Calculated properties

According to PBE, AsPa3(100) surface [Pm-3m, cubic] has an E_surf of 1.46 J/m^2.
According to r2SCAN, CuLa3S7Ti(11-21) surface [P6_3, hexagonal] (remark: may be polar) has an E_surf of 0.72 J/m^2.